Pt2Sn2MoWS12 (C2) by hybrid DFT (HSE06) (remark: doubtful: it includes the strain energy of another functional's geometry) => energy of mixing from PtSnMoS6 and PtSnWS6 in the P312 structure -1.063 meV/atom